DFT results

| crystal | symmetry | theory | result |
|---|---|---|---|
| Co8Ni3 | #12 | DFT-r2SCAN | density 9.16 g/cm³; energy above competing phases 22 meV/atom; cohesive energy 4.71 eV/atom; states at Fermi level 0.75 per eV per atom |
| Ag2AlIO6 | #146 | r²SCAN+rVV10 | density 6.22 g/cm³; energy above competing phases 17 meV/atom; cohesive energy 3.93 eV/atom |
| TaBeB | P-62m | DFT-r2SCAN | density 10.84 g/cm³; cohesive energy 6.41 eV/atom; states at Fermi level 0.188 per eV per atom |
| SrFeSi2O6 | #2 | r²SCAN+U | density 3.90 g/cm³; energy above competing phases 50 meV/atom |
| Co3In2P4 | #11 | r²SCAN+rVV10 | density 6.28 g/cm³; energy above competing phases 129 meV/atom; cohesive energy 4.13 eV/atom; states at Fermi level 0.37 per eV per atom |
| Si3BN5 | P3 | DFT-r2SCAN | density 2.99 g/cm³; energy above competing phases 145 meV/atom; cohesive energy 6.06 eV/atom |
| Sc3AlCrN5 | Cm | DFT-r2SCAN | density 4.43 g/cm³; energy above competing phases 37 meV/atom; cohesive energy 6.09 eV/atom; states at Fermi level 0.05 per eV per atom |
| Ti3MoAl2 | #164 | DFT-r2SCAN | density 5.10 g/cm³; cohesive energy 4.90 eV/atom; states at Fermi level 0.344 per eV per atom |
| Zn3In2N4 | P42/nmc | DFT-r2SCAN | density 6.62 g/cm³; energy above competing phases 9 meV/atom; cohesive energy 3.20 eV/atom; states at Fermi level 0.00 per eV per atom |
| Ir2Zn3Sn5 | #123 | DFT-r2SCAN | density 9.69 g/cm³; energy above competing phases 262 meV/atom; cohesive energy 3.44 eV/atom; states at Fermi level 0.61 per eV per atom |
| MnInGaAlO6 | #33 | DFT-r2SCAN | density 5.56 g/cm³; energy above competing phases 46 meV/atom; cohesive energy 5.20 eV/atom |
| Ga2NbO5 | #29 | DFT-r2SCAN | density 5.56 g/cm³; energy above competing phases 32 meV/atom; cohesive energy 5.62 eV/atom |
| Tl2Hg2Cd4Te7 | #102 | r²SCAN+rVV10 | density 6.74 g/cm³; energy above competing phases 54 meV/atom; cohesive energy 2.28 eV/atom |
| MnCoSn4 | P4/mcc | DFT-r2SCAN | density 8.17 g/cm³; energy above competing phases 126 meV/atom; cohesive energy 3.44 eV/atom; states at Fermi level 0.40 per eV per atom |
| Nb6Mn6BeGe5 | #189 | r²SCAN+rVV10 | density 7.80 g/cm³; cohesive energy 5.19 eV/atom; states at Fermi level 0.216 per eV per atom |
| CuSeS3 | #4 | r²SCAN+rVV10 | density 3.78 g/cm³; energy above competing phases 32 meV/atom; cohesive energy 3.31 eV/atom; states at Fermi level 0.32 per eV per atom |
| MnGeSi2N5 | #2 | DFT-r2SCAN | density 4.20 g/cm³; energy above competing phases 41 meV/atom; cohesive energy 5.29 eV/atom |
| CsAgI2 | #140 | DFT-r2SCAN | density 5.07 g/cm³; energy above competing phases 23 meV/atom; cohesive energy 2.56 eV/atom |
| Rb2SiP2 | #72 | LAK | density 2.92 g/cm³; energy above competing phases -114 meV/atom |
| NiTi2V2N3 | P21/m | DFT-r2SCAN | density 6.20 g/cm³; energy above competing phases 59 meV/atom; cohesive energy 6.05 eV/atom; states at Fermi level 0.50 per eV per atom |
| NiHfTe4 | P31m | r²SCAN+rVV10 | density 7.86 g/cm³; energy above competing phases 151 meV/atom; cohesive energy 4.06 eV/atom; states at Fermi level 0.60 per eV per atom |
| YMn4Sn | #216 | DFT-r2SCAN | density 6.48 g/cm³; energy above competing phases 175 meV/atom; cohesive energy 3.49 eV/atom; states at Fermi level 0.68 per eV per atom |
| ZrTi3CrMn3Fe4 | #160 | DFT-r2SCAN | density 6.68 g/cm³; cohesive energy 4.42 eV/atom; states at Fermi level 0.565 per eV per atom |
| PrMn2GeSi | #107 | DFT-r2SCAN | density 6.26 g/cm³; energy above competing phases 2 meV/atom; states at Fermi level 0.48 per eV per atom |
| Mg2Be2ON2 | R-3m | DFT-r2SCAN | density 3.26 g/cm³; energy above competing phases 3 meV/atom; cohesive energy 5.06 eV/atom |
| Sc2S5 | #2 | r²SCAN+rVV10 | density 2.44 g/cm³; energy above competing phases 52 meV/atom; cohesive energy 4.93 eV/atom |
| Ti4MnN2 | Cmcm | DFT-r2SCAN | density 5.43 g/cm³; energy above competing phases 81 meV/atom; cohesive energy 5.67 eV/atom; states at Fermi level 0.35 per eV per atom |
| Mg6IrO8 | #225 | DFT-r2SCAN | density 5.12 g/cm³; cohesive energy 5.19 eV/atom; states at Fermi level 0.076 per eV per atom |
| MgZnBeO3 | #169 | DFT-r2SCAN | density 4.19 g/cm³; energy above competing phases 67 meV/atom; cohesive energy 5.05 eV/atom |
| AgAl3O5 | #187 | DFT-r2SCAN | density 4.95 g/cm³; energy above competing phases 70 meV/atom; cohesive energy 5.83 eV/atom |
| BaCdOS | I-4m2 | DFT-r2SCAN | density 5.61 g/cm³; energy above competing phases 82 meV/atom; cohesive energy 4.04 eV/atom |
| CuFeSc2O6 | #8 | r²SCAN+U | density 4.56 g/cm³; energy above competing phases 102 meV/atom |